Relaxed structures from a DFT study of the recoil ejection of Cu from the surface of initially bare Cu(111), then modified (added O: 9.1 per nm²)

They can include metastable forms, forms that only their symmetry keeps from distorting, and reference structures, such as a clean host or a free molecule. Many lattices were held, and may come from another functional. Learned potentials proposed many of the starting structures, and made any amorphous part.

A slab (60 Cu and 6 O atoms), relaxed in r2SCAN with the first 24 atoms held:
66
Lattice="8.7209 0 0 -4.3605 7.5525 0 0 0 24.8" pbc="T T F"
Cu 2.907 0 2
Cu 7.267 0 2
Cu 0.727 1.259 2
Cu 5.087 1.259 2
Cu -1.454 2.518 2
Cu 2.907 2.518 2
Cu 0.727 3.776 2
Cu 5.087 3.776 2
Cu -1.454 5.035 2
Cu 2.907 5.035 2
Cu -3.634 6.294 2
Cu 0.727 6.294 2
Cu 1.454 0 4.056
Cu 5.814 0 4.056
Cu -0.727 1.259 4.056
Cu 3.634 1.259 4.056
Cu 1.453 2.518 4.056
Cu 5.814 2.518 4.056
Cu -0.727 3.776 4.056
Cu 3.634 3.776 4.056
Cu -2.907 5.035 4.056
Cu 1.453 5.035 4.056
Cu -0.727 6.294 4.056
Cu 3.634 6.294 4.056
Cu 6.539 1.256 6.112
Cu -2.171 6.272 6.146
Cu 2.177 6.282 6.105
Cu -4.359 7.549 6.126
Cu -0.01 7.55 6.127
Cu 2.17 1.257 6.164
Cu 0.001 2.511 6.197
Cu 4.349 2.506 6.16
Cu 2.168 3.771 6.183
Cu 6.526 3.779 6.183
Cu -0.018 5.008 6.168
Cu 4.354 5.025 6.177
Cu 2.953 0.004 8.215
Cu 5.097 1.234 8.238
Cu 7.268 2.498 8.215
Cu 5.108 6.208 8.166
Cu 0.688 6.28 8.152
Cu 2.873 7.52 8.166
Cu 0.679 1.29 8.306
Cu 2.905 2.52 8.264
Cu 5.056 3.709 8.298
Cu -1.447 4.976 8.29
Cu 2.897 5.052 8.272
Cu 0.755 3.77 8.357
O -2.863 7.534 9.556
Cu 6.668 1.261 10.199
Cu 1.804 6.297 10.219
Cu 4.386 2.304 10.321
Cu 2.315 3.846 10.32
O -1.483 4.873 10.308
Cu 4.126 6.996 10.251
Cu -0.776 6.591 10.542
Cu -0.414 3.381 10.656
Cu 5.442 4.585 10.721
Cu 2.09 1.419 11.331
O 3.825 0.712 11.379
O 3.854 4.09 11.531
O 0.482 2.195 11.727
Cu 5.426 0.203 12.119
Cu 8.052 0.888 12.226
Cu 3.216 5.685 12.165
O 2.581 7.201 12.978
